Computed values

Within DFT (r2SCAN), interstitial chlorine in amorphous indium gallium zinc oxide (In:Ga:Zn = 1:2:1) (charge -1, as a chloride ion, with Cl bonded to Zn at 2.28 Å, In at 2.94 Å) (remark: a learned potential made the glass) is found to have a highest local vibrational mode frequency of the defect (harmonic, frozen host) of 256 cm^-1 and a net Bader charge of that chlorine atom of -0.69 e.
Within DFT (r2SCAN), interstitial oxygen in amorphous InGaZnO$_{4}$ (charge -2, as an oxide ion, with O bonded to Ga at 1.82 Å, Zn at 1.90 Å, Zn at 1.96 Å) (remark: a learned potential made the glass) is found to have a highest local vibrational mode frequency of the defect (harmonic, frozen host) of 671 cm^-1 and a net Bader charge of that oxygen atom of -1.32 e.
interstitial oxygen in amorphous indium gallium zinc oxide (In:Ga:Zn = 2:1:2) (charge -2, as an oxide ion, with O bonded to Zn at 1.89 Å, Ga at 1.94 Å, In at 2.15 Å, Ga at 2.35 Å) was studied in DFT (r2SCAN) (remark: a learned potential made the glass), where its highest local vibrational mode frequency of the defect (harmonic, frozen host) equals 583 cm^-1 and its net Bader charge of that oxygen atom equals -1.31 e.
one Cl atom replacing one O atom in amorphous In-Ga oxide (In:Ga atomic ratio 2:1) (charge -1, as a chloride ion, with two electrons trapped near it, with Cl bonded to In at 2.48 Å, In at 2.49 Å, In at 2.63 Å) was studied in DFT (r2SCAN) (remark: a learned potential made the glass; in a larger cell the conduction band may take its electrons), where its highest local vibrational mode frequency of the defect (harmonic, frozen host) equals 309 cm^-1 and its net Bader charge of that chlorine atom equals -0.65 e.
Within DFT (r2SCAN), interstitial O in amorphous In-Ga-Zn oxide (In:Ga:Zn = 3:2:1) (charge -2, as an oxide ion, with O bonded to Ga at 1.84 Å, Zn at 1.92 Å, In at 2.15 Å) (remark: a learned potential made the glass) is found to have a highest local vibrational mode frequency of the defect (harmonic, frozen host) of 638 cm^-1 and a net Bader charge of that oxygen atom of -1.30 e.
Within DFT (r2SCAN), N occupying the oxygen site in amorphous 1:4:1 In-Ga-Zn oxide (charge -1, as a nitride ion, with N bonded to Ga at 1.80 Å, Ga at 1.84 Å, Zn at 1.87 Å) (remark: a learned potential made the glass) is found to have a highest local vibrational mode frequency of the defect (harmonic, frozen host) of 786 cm^-1 and a net Bader charge of that nitrogen atom of -1.60 e.
one N atom replacing one O atom in amorphous In-Ga oxide (In:Ga atomic ratio 3:1) (charge -1, as a nitride ion, with N bonded to Ga at 1.86 Å, Ga at 1.89 Å, In at 2.12 Å) was studied in DFT (r2SCAN) (remark: a learned potential made the glass), where its highest local vibrational mode frequency of the defect (harmonic, frozen host) equals 664 cm^-1 and its net Bader charge of that nitrogen atom equals -1.59 e.
a-Ga-Zn-O (Ga:Zn = 1:5) containing an O_i defect (charge -2, as an oxide ion, with O bonded to Zn at 1.99 Å, Zn at 2.02 Å, Zn at 2.06 Å, Zn at 2.09 Å) was studied in DFT (r2SCAN) (remark: a learned potential made the glass), where its highest local vibrational mode frequency of the defect (harmonic, frozen host) equals 475 cm^-1 and its net Bader charge of that oxygen atom equals -1.28 e.
Within DFT (r2SCAN), F on O's site in amorphous In-Zn oxide (In:Zn = 1:1) (charge -1, as a fluoride ion, with two electrons trapped near it, with F bonded to Zn at 2.01 Å, Zn at 2.13 Å, Zn at 2.44 Å) (remark: a learned potential made the glass; in a larger cell the conduction band may take its electrons) is found to have a highest local vibrational mode frequency of the defect (harmonic, frozen host) of 306 cm^-1 and a net Bader charge of that fluorine atom of -0.81 e.
Within DFT (r2SCAN), interstitial fluorine in amorphous In$_{2}$O$_{3}$ (charge -1, as a fluoride ion, with F bonded to In at 2.21 Å, In at 2.34 Å) (remark: a learned potential made the glass) is found to have a highest local vibrational mode frequency of the defect (harmonic, frozen host) of 329 cm^-1 and a net Bader charge of that fluorine atom of -0.81 e.
Within DFT (r2SCAN), F occupying the oxygen site in amorphous 2:1:1 In-Ga-Zn oxide (charge -1, as a fluoride ion, with two electrons trapped near it, with F bonded to In at 2.30 Å, In at 2.39 Å, In at 2.54 Å) (remark: a learned potential made the glass; in a larger cell the conduction band may take its electrons; the ion has left its site, so it's more like an interstitial near a neutral vacancy) is found to have a highest local vibrational mode frequency of the defect (harmonic, frozen host) of 288 cm^-1 and a net Bader charge of that fluorine atom of -0.83 e.
Within DFT (r2SCAN), one F atom replacing one O atom in amorphous Ga-Zn oxide (Ga:Zn atomic ratio 2:1) (charge -1, as a fluoride ion, with two electrons trapped near it, with F bonded to Ga at 1.87 Å, Ga at 2.30 Å) (remark: a learned potential made the glass) is found to have a highest local vibrational mode frequency of the defect (harmonic, frozen host) of 429 cm^-1 and a net Bader charge of that fluorine atom of -0.80 e.
interstitial fluorine in amorphous indium gallium zinc oxide (In:Ga:Zn = 1:1:2) (charge -1, as a fluoride ion, with F bonded to Zn at 2.05 Å, In at 2.12 Å) was studied in DFT (r2SCAN) (remark: a learned potential made the glass), where its highest local vibrational mode frequency of the defect (harmonic, frozen host) equals 427 cm^-1 and its net Bader charge of that fluorine atom equals -0.81 e.
one Cl atom replacing one O atom in amorphous In-Ga oxide (In:Ga atomic ratio 1:5) (charge -1, as a chloride ion, with two electrons trapped near it, with Cl bonded to Ga at 2.37 Å, Ga at 2.39 Å, Ga at 2.47 Å) was studied in DFT (r2SCAN) (remark: a learned potential made the glass; in a larger cell the conduction band may take its electrons), where its highest local vibrational mode frequency of the defect (harmonic, frozen host) equals 314 cm^-1 and its net Bader charge of that chlorine atom equals -0.66 e.
Within DFT (r2SCAN), interstitial O in amorphous In-Ga oxide (In:Ga = 1:1) (charge -2, as an oxide ion, with O bonded to Ga at 1.93 Å, Ga at 2.03 Å, In at 2.17 Å, In at 2.32 Å) (remark: a learned potential made the glass) is found to have a highest local vibrational mode frequency of the defect (harmonic, frozen host) of 528 cm^-1 and a net Bader charge of that oxygen atom of -1.31 e.
Within DFT (r2SCAN), a-In-Ga-O (In:Ga = 1:2) containing an O_i defect (charge -2, as an oxide ion, with O bonded to Ga at 1.85 Å, Ga at 1.90 Å, In at 2.36 Å) (remark: a learned potential made the glass) is found to have a highest local vibrational mode frequency of the defect (harmonic, frozen host) of 586 cm^-1 and a net Bader charge of that oxygen atom of -1.32 e.
F occupying the oxygen site in amorphous 4:2:3 In-Ga-Zn oxide (charge -1, as a fluoride ion, with two electrons trapped near it, with F bonded to Zn at 2.06 Å, In at 2.13 Å, In at 2.24 Å) was studied in DFT (r2SCAN) (remark: a learned potential made the glass; the ion has left its site, so it's more like an interstitial near a neutral vacancy; in a larger cell the conduction band may take its electrons), where its highest local vibrational mode frequency of the defect (harmonic, frozen host) equals 416 cm^-1 and its net Bader charge of that fluorine atom equals -0.80 e.
F on O's site in amorphous In-Ga-Zn oxide (In:Ga:Zn = 4:1:1) (charge -1, as a fluoride ion, with two electrons trapped near it, with F bonded to Zn at 2.25 Å, In at 2.31 Å, In at 2.34 Å, In at 2.55 Å) was studied in DFT (r2SCAN) (remark: a learned potential made the glass; in a larger cell the conduction band may take its electrons), where its highest local vibrational mode frequency of the defect (harmonic, frozen host) equals 249 cm^-1 and its net Bader charge of that fluorine atom equals -0.81 e.
Within DFT (r2SCAN), F occupying the oxygen site in amorphous 2:1:3 In-Ga-Zn oxide (charge -1, as a fluoride ion, with two electrons trapped near it, with F bonded to Zn at 2.02 Å, Zn at 2.08 Å, Zn at 2.19 Å, Ga at 2.32 Å) (remark: a learned potential made the glass) is found to have a highest local vibrational mode frequency of the defect (harmonic, frozen host) of 344 cm^-1 and a net Bader charge of that fluorine atom of -0.82 e.
N on O's site in amorphous In-Zn oxide (In:Zn = 1:5) (charge -1, as a nitride ion, with N bonded to Zn at 2.09 Å, Zn at 2.11 Å, Zn at 2.12 Å, In at 2.17 Å, In at 2.20 Å) was studied in DFT (r2SCAN) (remark: a learned potential made the glass), where its highest local vibrational mode frequency of the defect (harmonic, frozen host) equals 576 cm^-1 and its net Bader charge of that nitrogen atom equals -1.56 e.
Cl occupying the oxygen site in amorphous 1:1:4 In-Ga-Zn oxide (charge +1, as a chloride ion, with Cl bonded to Ga at 2.50 Å, Zn at 2.60 Å, In at 2.63 Å, Zn at 2.70 Å) was studied in DFT (r2SCAN) (remark: a learned potential made the glass), where its highest local vibrational mode frequency of the defect (harmonic, frozen host) equals 231 cm^-1 and its net Bader charge of that chlorine atom equals -0.67 e.
one N atom replacing one O atom in amorphous Ga-Zn oxide (Ga:Zn atomic ratio 5:1) (charge -1, as a nitride ion, with N bonded to Ga at 1.82 Å, Ga at 1.87 Å, Ga at 1.87 Å) was studied in DFT (r2SCAN) (remark: a learned potential made the glass), where its highest local vibrational mode frequency of the defect (harmonic, frozen host) equals 880 cm^-1 and its net Bader charge of that nitrogen atom equals -1.64 e.
Within DFT (r2SCAN), one added water molecule (whole or as two hydroxyls) in amorphous In-Zn oxide (In:Zn = 1:2) (charge 0, as two hydroxyls, with O bonded to Zn at 1.99 Å, In at 2.18 Å, In at 2.36 Å, and O bonded to In at 2.20 Å, In at 2.21 Å, Zn at 2.46 Å) (remark: a learned potential made the glass) is found to have a highest local vibrational mode frequency of the defect (harmonic, frozen host) of 3668 cm^-1 and an avg. Bader charge per atom of that O of -1.28 e.
Within DFT (r2SCAN), N on O's site in amorphous In-Zn oxide (In:Zn = 5:1) (charge -1, as a nitride ion, with N bonded to In at 2.10 Å, In at 2.11 Å, In at 2.16 Å, In at 2.27 Å) (remark: a learned potential made the glass) is found to have a highest local vibrational mode frequency of the defect (harmonic, frozen host) of 631 cm^-1 and a net Bader charge of that nitrogen atom of -1.52 e.